Simulation summary

r²SCAN, quasi-harmonic to first order predicts that O₃SrZn₂ (No. 36) has an axial thermal expansivity (1/c)(dc/dT) at 300 K from the r2SCAN meta-GGA of 15.6 ppm/K.
r²SCAN+rVV10, quasi-harmonic to first order gives AsGe₃P₂ (No. 12) an axial thermal expansivity (1/c)(dc/dT) at 300 K from the r2SCAN meta-GGA of 6.6 ppm/K.